* Co₆TaGe₆(101̄1) surface [P6/mmm, no. 191], 11.2 Å thin film: HSE06 hybrid DFT E_vac − E_F 4.98 eV
* Rh2NiSn [Fm-3m], (110) surface, 6.5 Å film: DFT (PBEsol) E_vac − E_F 4.75 eV